DFT results

DFT-r2SCAN gives an O atom (bonded to 1 In, 1 Ga and 1 Zn; 1.53 Å from the defect) at interstitial H (charge +1; as a hydroxyl; nearest metals In at 2.4 Å, In at 2.6 Å, Zn at 2.8 Å, Zn at 2.8 Å and Ga at 2.8 Å) in a-InGaZnO₄ (cooling rate 270 K/ps) (remark: such values missed their lab check; a learned potential made the glass) a ¹⁷O C_Q of 2.00 MHz and a quadrupole asymmetry parameter η of 0.47.